crystal, symmetry, case, theory, remark, result
amorphous In-Ga mixed oxide with a molar In-to-Ga ratio of 2:1, -, "O atom (bonded to 2 In and 2 Ga; 3.05 Å from the defect) at interstitial H (charge -1; as H on metal; nearest metals Ga at 1.7 Å, In at 1.9 Å, In at 2.9 Å, In at 3.2 Å and Ga at 3.6 Å)", LAK on r2SCAN geometries, such values missed their lab check; a learned potential made the glass; usually not the lowest form at this charge, electric quadrupole coupling constant C_Q of the O-17 nucleus -1.73 MHz
amorphous Ga-Zn mixed oxide with a molar Ga-to-Zn ratio of 2:1, -, "H atom (of a hydroxyl; nearest O at 1.008 and 1.60 Å; its O has Ga at 1.84 Å (which has 4 O), Ga at 1.93 Å (5 O)) at interstitial H (charge +1; as a hydroxyl; nearest metals Ga at 2.3 Å, Ga at 2.5 Å, Ga at 2.5 Å, Ga at 2.7 Å and Zn at 2.8 Å)", LAK on r2SCAN geometries, "such values missed their lab check, which had only other elements; a learned potential made the glass; includes a lasting rearrangement of the glass", ²H quadrupole coupling constant C_Q 0.164 MHz; EFG tensor asymmetry 0.17
monoclinic HfO2, P21/c, "Ba on Hf's site next to N on O's site, charge +2, spin 1/2, on the O site with 3 Hf at a mean 2.08 Å, about C1 symmetry", PBEsol on HSE06 geometries, -, integrated spin density summed over all Ba sites 0.00 electrons; integrated spin density summed over all Hf sites 0.04 electrons; integrated spin density summed over all N sites 0.55 electrons; integrated spin density summed over all O sites 0.40 electrons
α-quartz SiO2, P3_221, "P-P pair (P(Si)–P(Si)), spin state with total moment 1 μB for defect charge -1 and 0 μB for defect charge -2, metastable form of the defect at charge -2", r2SCAN, one charge is never the lowest (negative U); it has rearranged away from the named sites; such values missed their lab check, "relaxation energy in charge state -1, from the equilibrium geometry of charge state -2 2.13 eV; relaxation energy in charge state -2, from the equilibrium geometry of charge state -1 2.15 eV"